Computed values

[transition-state theory on optB88-vdW//r²SCAN+rVV10] bare Pt(111), reaction HfCpCl3 → Hf(C5H5)Cl2* + Cl* (HfCpCl3 = trichloro(cyclopentadienyl)hafnium), 1.07 nm² cell, gas at 10 Pa (remark: r2SCAN+rVV10 missed its lab check on sticking probabilities; its electronic state is in doubt): lg(k/s⁻¹) for the reaction starting from the adsorbed state, 250 °C = 10.7
[rev-vdW-DF2] pristine (0001) face of the α polymorph of Al2O3, ordered monolayer of the thiol C11H25NS (R-SH → RS* + H*, R = 11-aminoundecyl, H* on a surface anion), 1-molecule cell, 5.11 molecules/nm²: tail gauche bond count = 0 per cell, average number of bonds formed with the substrate = 1 per molecule, length of the bond between the molecule's sulfur atom and the surface aluminum atom = 2.21 angstrom
[RPBE on rescaled r²SCAN geometries] tetragonal titanium aluminide (TiAl) (P4/mmm), H bound to the Al vacancy, nearest neighbors of H: 4 Ti (remark: not checked against measurements; run without spin, though r2SCAN would give the crystal moments): vacancy trapping energy of interstitial hydrogen neglecting zero-point energy (positive when trapping is favorable) = 0.64 eV, zero-point-corrected vacancy binding energy E_bind of interstitial H (ZPE from r2SCAN, positive when binding is favorable) = 0.63 eV
[r²SCAN+rVV10] one W atom on free-standing single-layer trigonal-prismatic (1H) MoS2 with one top-face S vacancy, at 4% biaxial tensile strain (remark: not checked against measurements): Eb(top→bottom) through the sheet, referenced to the landing site = 2.14 eV, ΔE‡ for upward passage through the sheet, relative to the landing site on the lower face = 2.14 eV
[PBE0-D3(BJ)/SMD//B3LYP-D4 with no outer waters] aqueous conversion of [Ce(H2PO4)(H2O)7]²⁺ (square antiprismatic, doublet, ligand bound by 1 phosphoryl O, protonated at phosphoryl O ×2) to [Ce(H2PO4)(H2O)8]²⁺ (capped square antiprismatic, doublet, ligand bound by 1 phosphoryl O, protonated at phosphoryl O ×2), balanced by liquid water; ligand, in any protonation state: phosphate (remark: not checked against measurements): standard Gibbs free energy change at 25 °C = 12.4 kJ/mol
[r²SCAN] hexagonal ruthenium (Ru) (P63/mmc), Cu_Ru at the (10-11) CTB (remark: not checked against measurements): E_seg at the tighter in-plane site of the fault, negative for binding = -0.404 eV
[r²SCAN+rVV10] clean InP(001) with the (2×4) mixed-dimer reconstruction, reaction Ga(C2H5)3(g) → Ga(C2H5)2* + C2H5* (dissociative adsorption; Ga(C2H5)2 goes to the P atom and C2H5 to the In atom) at the two atoms of one dimer (bare In and bare P), periodic surface cell, 2.77 nm²: QTAIM (Bader) charge of the reacting In atom at the transition state = 0.54 e, QTAIM (Bader) charge of the reacting P atom at the transition state = -0.97 e, QTAIM (Bader) charge of the reacting Ga atom at the transition state = 1.20 e, QTAIM (Bader) charge of the reacting C atom at the transition state = -0.44 e
[r²SCAN-D4//ωB97X-D3(BJ)] gas-phase ion-pair formation e⁻ + Mo(cod)(CO) → Mo(cod)⁻ + CO⁺ + e⁻, cod: 1,5-cyclooctadiene (remark: not checked against measurements; a ground state's spin is unsure): thermochemical threshold at 0 K = 14.98 eV
[transition-state theory on r²SCAN+rVV10] amorphous Si3N4 surface with 4.3 NH2 nm⁻² and 4.3 NH nm⁻², reaction N-H* + SiH3Cl → N-SiH3* + HCl, A = 1.16 nm², P = 10 Pa (remark: this method missed its lab check on sticking probabilities; its edge-sharing tetrahedra may be unusually reactive; one patch of a glass that a learned potential made; the adsorbed by-product has given its proton to another atom; the slab has a lower form): log10(k_rev/s⁻¹) at 250 °C = 5.5
[B3LYP-D4/C-PCM] second transition state in the aqueous cleavage of the Si-O bond of Si(CH3)2(OSi(CH3)3)-OSi(CH3)3 by OH⁻, 3 further explicit waters, etchant at 1 mol/L, associative path; at this point: Si-O breaks: Si–O(leaving group) distance = 2.261 angstrom, magnitude of the imaginary frequency ν‡ = 135 cm^-1
[r²SCAN+rVV10] germanium (100)-(2×1) surface with one OH group and one hydrogen atom per dimer and the groups lined up on one side of the row, band of the Ge-O stretch of OH bonded to Ge (one mode per cell) at the reacting site after the step O-H* + Hf(NMe2)4 → O-Hf(NMe2)3* + HNMe2, supercell cross-section 1.3 nm² (remark: the product may have lower forms): harmonic frequency = 682 cm^-1, harmonic frequency ω of the deuterated analog (D for H) = 674 cm^-1
[B3LYP-D4/C-PCM with no outer waters] aqueous [PtCl5(OH)]²⁻, octahedral, singlet: O-H bond distance (most positive H) = 0.971 angstrom, zero-point energy = 50.1 kJ/mol, coordination number of Pt = 6